HgClI [P2_1/m] / rev-vdW-DF2 / average distance from the Hg site to its 6 nearest neighbors: 2.992 Å
Hg3Sn2Se2Te3 [C2/m] / DFT (PBEsol) / average distance from the Hg site to its 6 nearest neighbors: 2.964 Å
PbHg4S3Se2 [C2/m] / r2SCAN meta-GGA / average distance from the Hg site to its 6 nearest neighbors: 2.833 Å
PbHgSeTe [P2/m] / r2SCAN meta-GGA / average distance from the Hg site to its 6 nearest neighbors: 3.042 Å